## CsCl-type LuZn, relaxed using the r2SCAN functional
PBEsol results
ρ₀λ figure of merit in the constant-mean-free-path approximation: 10.5 ×10⁻¹⁶ Ω m²

## cubic copper diselenide, relaxed using the r2SCAN functional
HSE06 results
ρ₀λ figure of merit in the constant-mean-free-path approximation: 15.2 ×10⁻¹⁶ Ω m²

## tetragonal intermetallic Lu2CoGa8 in No. 123, relaxed using the r2SCAN functional
r2SCAN + SOC results
resistivity–mean free path product for transport along a, constant-λ approximation: 11.3 ×10⁻¹⁶ Ω m²
resistivity–mean free path product for transport along c, constant-λ approximation: 28.3 ×10⁻¹⁶ Ω m²
ρ_0λ from the directionally averaged conductivity in the constant-mean-free-path approximation: 14.1 ×10⁻¹⁶ Ω m²

## tetragonal strontium iridium germanide SrIrGe3 in No. 107, relaxed using the r2SCAN functional
r2SCAN + SOC results
resistivity–mean free path product for transport along a, constant-λ approximation: 24.9 ×10⁻¹⁶ Ω m²
resistivity–mean free path product for transport along c, constant-λ approximation: 14.4 ×10⁻¹⁶ Ω m²
ρ_0λ from the directionally averaged conductivity in the constant-mean-free-path approximation: 20.0 ×10⁻¹⁶ Ω m²

## hexagonal tin niobium sulfide SnNb3S6 in No. 193, relaxed using the r2SCAN functional
r2SCAN results
resistivity–mean free path product for transport along a, constant-λ approximation: 25.7 ×10⁻¹⁶ Ω m²
resistivity–mean free path product for transport along c, constant-λ approximation: 571 ×10⁻¹⁶ Ω m²
ρ_0λ from the directionally averaged conductivity in the constant-mean-free-path approximation: 37.7 ×10⁻¹⁶ Ω m²

## MgZn2-type YRe2, relaxed using the r2SCAN functional
LAK results
resistivity–mean free path product for transport along a, constant-λ approximation: 16.3 ×10⁻¹⁶ Ω m²
resistivity–mean free path product for transport along c, constant-λ approximation: 10.9 ×10⁻¹⁶ Ω m²
ρ_0λ from the directionally averaged conductivity in the constant-mean-free-path approximation: 14.0 ×10⁻¹⁶ Ω m²

## cubic magnesium rhodium arsenide Mg4Rh7As6 in No. 229, relaxed using the r2SCAN functional
r2SCAN + SOC results
ρ₀λ figure of merit in the constant-mean-free-path approximation: 29.2 ×10⁻¹⁶ Ω m²

## tetragonal tantalum osmium boride Ta2OsB2 in No. 128, relaxed using the r2SCAN functional
HSE06 results
resistivity–mean free path product for transport along a, constant-λ approximation: 19.1 ×10⁻¹⁶ Ω m²
resistivity–mean free path product for transport along c, constant-λ approximation: 17.0 ×10⁻¹⁶ Ω m²
ρ_0λ from the directionally averaged conductivity in the constant-mean-free-path approximation: 18.4 ×10⁻¹⁶ Ω m²

## hexagonal cesium oxide Cs7O in No. 187, relaxed using the r2SCAN functional
r2SCAN results
resistivity–mean free path product for transport along a, constant-λ approximation: 67.7 ×10⁻¹⁶ Ω m²
resistivity–mean free path product for transport along c, constant-λ approximation: 68.4 ×10⁻¹⁶ Ω m²
ρ_0λ from the directionally averaged conductivity in the constant-mean-free-path approximation: 67.9 ×10⁻¹⁶ Ω m²

## orthorhombic intermetallic Na2HgPb in No. 63, r²SCAN geometry, cell setting with c < b < a
LAK results
resistivity–mean free path product for transport along a, constant-λ approximation: 171 ×10⁻¹⁶ Ω m²
ρλ along the b axis at constant λ: 96.2 ×10⁻¹⁶ Ω m²
resistivity–mean free path product for transport along c, constant-λ approximation: 60.1 ×10⁻¹⁶ Ω m²
ρ_0λ from the directionally averaged conductivity in the constant-mean-free-path approximation: 91.2 ×10⁻¹⁶ Ω m²

## hexagonal intermetallic LiIr in No. 187
RPBE results
remark: not checked against measurements
resistivity–mean free path product for transport along a, constant-λ approximation: 5.48 ×10⁻¹⁶ Ω m²
resistivity–mean free path product for transport along c, constant-λ approximation: 943 ×10⁻¹⁶ Ω m²
product of bulk resistivity and electron mean free path, averaged over current directions, with constant mean free path: 8.20 ×10⁻¹⁶ Ω m²

## tetragonal intermetallic La2IrIn8 in No. 123, relaxed using the r2SCAN functional
PBEsol results
resistivity–mean free path product for transport along a, constant-λ approximation: 14.4 ×10⁻¹⁶ Ω m²
resistivity–mean free path product for transport along c, constant-λ approximation: 35.3 ×10⁻¹⁶ Ω m²
ρ_0λ from the directionally averaged conductivity in the constant-mean-free-path approximation: 17.9 ×10⁻¹⁶ Ω m²

## fluorite-type lanthanum dihydride in No. 225, relaxed using the r2SCAN functional
PBEsol results
ρ₀λ figure of merit in the constant-mean-free-path approximation: 17.3 ×10⁻¹⁶ Ω m²

## ScRh3 in Pm-3m, r2SCAN structure
LAK results
ρ₀λ figure of merit in the constant-mean-free-path approximation: 7.69 ×10⁻¹⁶ Ω m²

## L21 Ni2HfGa, relaxed using the r2SCAN functional
PBEsol results
ρ₀λ figure of merit in the constant-mean-free-path approximation: 10.0 ×10⁻¹⁶ Ω m²

## Ta3AlC2 MAX phase, relaxed using the r2SCAN functional
PBEsol results
resistivity–mean free path product for transport along a, constant-λ approximation: 67.0 ×10⁻¹⁶ Ω m²
resistivity–mean free path product for transport along c, constant-λ approximation: 86.6 ×10⁻¹⁶ Ω m²
ρ_0λ from the directionally averaged conductivity in the constant-mean-free-path approximation: 72.5 ×10⁻¹⁶ Ω m²